Computed values

Formula	Space group	Case	Functional	Density of states within about 0.2 eV of the Fermi level [states/eV per atom]	Energy relative to the unstrained cell [meV/atom]	Uniaxial stress, positive in tension [GPa]
Ga5IrU	P4/mmm	uniaxial strain ε = +1% along [100]	HSE06 hybrid DFT	0.462	-1.429	0.738